Simulation summary

C15 SrPt<sub>2</sub>, r2SCAN lattice parameters and atomic positions | DFT (PBEsol) | ρ₀λ product (constant mean free path approximation): 12.1 ×10⁻¹⁶ Ω m²
Ti<sub>2</sub>AlN MAX phase | TASK (remark: not checked against measurements) | resistivity–mean free path product for transport along a, constant-λ approximation: 13.2 ×10⁻¹⁶ Ω m² | ρλ along the c axis at constant λ: 14.4 ×10⁻¹⁶ Ω m² | (ρ₀λ)_avg, average over transport directions, constant mean free path: 13.6 ×10⁻¹⁶ Ω m²